Calculated properties

α-quartz SiO₂, B on the Si site neighboring a Li interstitial, spin-1/2 center with charge -1 and roughly C1 symmetry by DD-PBE0 on HSE06 geometries (remark: this charge is never the stable one) -> net spin on all the B atoms 0.00 electrons, net spin on all the Li atoms 0.19 electrons, net spin on all the O atoms 0.38 electrons, net spin on all the Si atoms 0.43 electrons
cubic BN in F-43m, Mg on the B site neighboring Si on the B site, Q = +1, S = 1/2, point group ~Cs by PBEsol on HSE06 geometries -> net spin on all the B atoms 0.04 electrons, net spin on all the Mg atoms 0.02 electrons, net spin on all the N atoms 0.94 electrons, net spin on all the Si atoms 0.00 electrons
4H-SiC in P6₃mc, B on the C site neighboring S on the C site, 4H, charge 0, S=1/2, h-site and k-site C, nearly C1-symmetric by r2SCAN on HSE06 geometries (remark: probably depends on the cell's size) -> net spin on all the B atoms 0.00 electrons, net spin on all the C atoms 0.27 electrons, net spin on all the S atoms 0.02 electrons, net spin on all the Si atoms 0.71 electrons
cubic diamond (C), B at a substitutional site neighboring Mg at a substitutional site, net charge +1, S = 1 spin state, roughly trigonal (C_3v) by PBEsol on HSE06 geometries -> net spin on all the B atoms 0.00 electrons, net spin on all the C atoms 1.88 electrons, net spin on all the Mg atoms 0.11 electrons